{"compound": "orthorhombic Li₂Mn₃VO₈", "space_group": "Cmc2₁, #36", "method": "PBE+U", "V/N [Å3/atom]": 10.3}
{"compound": "BC8 Sn", "system": "-1% [001] uniaxial strain", "method": "rev-vdW-DF2", "calculated bandgap [eV]": 0.00, "lab value": "unstrained Sn (α, Fd-3m): band gap 0.0 eV (0 K)"}
{"compound": "trigonal YGa₂BN₄", "space_group": "P3m1, #156", "method": "PET-MAD-S 1.6 (machine-learned potential)", "lowest optical phonon frequency at Γ (imaginary shown as negative) [cm⁻¹]": -156.0}
{"compound": "trigonal HgMg₂SeTe₂", "space_group": "P3m1, #156", "system": "under biaxial strain of -1.2% in the (0001) plane", "method": "GGA-PBEsol", "ΔE vs. the undeformed cell [meV per atom]": 2.082, "direction-averaged in-plane stress σ_ip (positive for tension) [GPa]": -0.881}
{"compound": "orthorhombic ordered Hf₀.₇₅Ti₀.₂₅O₂", "space_group": "Pmm2, #25", "system": "in the Hf₃SnO₈ lattice", "method": "GGA-PBE", "calculated smallest valence-to-conduction band gap at the same k-point [eV]": 2.585}
{"compound": "monoclinic Li₂GeS₃", "space_group": "Cc, #9", "system": "sheared by +3.38% between the [001] and [010] axes", "method": "SCAN", "remark": "doubtful", "hole eff. mass (directional harmonic avg.) [m₀]": 0.846}
{"compound": "orthorhombic Zr₂PtNi", "space_group": "Amm2, #38", "system": "under biaxial strain of -1.5% in the (001) plane", "method": "GGA-PBEsol", "density of electronic states g(E) within roughly 0.2 eV on either side of the Fermi level [states/eV per atom]": 0.581, "mean magnitude of the group velocity on the Fermi surface [10⁵ m/s]": 3.502, "ΔE vs. the undeformed cell [meV per atom]": 6.757, "direction-averaged in-plane stress σ_ip (positive for tension) [GPa]": -4.130}
{"compound": "tetragonal NbCo₂Al", "space_group": "P4/mmm, #123", "method": "GGA-PBEsol", "density of electronic states g(E) within roughly 0.2 eV on either side of the Fermi level [states/eV per atom]": 0.862, "mean magnitude of the group velocity on the Fermi surface [10⁵ m/s]": 2.536, "spin polarization near E_F [%]": -2.17, "elastic modulus C11 [GPa]": 316.7, "elastic modulus C12 [GPa]": 117.6, "elastic modulus C13 [GPa]": 163.9}